Within LDA, orthorhombic HfS3 (hafnium trisulphide) (Cmcm) is found to have a m_h* (harmonic average over directions) of 0.866 m_0.
Within OFR2, orthorhombic Ga4Al3P2As5 (Imm2) is found to have a m_h* (harmonic average over directions) of 0.204 m_0.
hexagonal gadolinium(III) oxide (P-3m1) (-0.8% biaxial strain parallel to (11-20)) was studied in PBEsol, where its m_h* (harmonic average over directions) equals 1.014 m_0, its highest spin moment of any atom equals 6.777 μ_B, its energy difference ΔE with respect to the unstrained lattice equals 1.173 meV/atom and its average in-plane stress (tensile positive) equals -1.508 GPa.
Within TM, tetragonal K2O (potassium monoxide) (P42/mnm) (remark: doubtful) is found to have a m_h* (harmonic average over directions) of 4.067 m_0.